DFT results

a free-standing (112) slab of tetragonal (P42/nmc) Hf0.5Zr0.5O2 with 8 cation layers (indexed on a 3.6 × 3.6 × 5.2 Å cell, Hf and Zr in alternate planes, with 1 × (O replaced by 2 F) on each face per 37 Å² cell) was studied in r²SCAN+rVV10 (remark: not checked against measurements; it may have no barrier to the lower form; only metastable), where its mean bond length of F bound to 1 cation (at the face with the lower vacuum level) equals 1.93 Å, its mean Bader charge of F bound to 1 cation (at the face with the lower vacuum level) equals -0.71 e, its average metal–oxygen bond distance for O bonded to 3 cations on the side with the lower vacuum level equals 2.10 angstrom and its average QTAIM atomic charge of O coordinated to 3 cations at the surface with the lower vacuum level equals -1.30 e.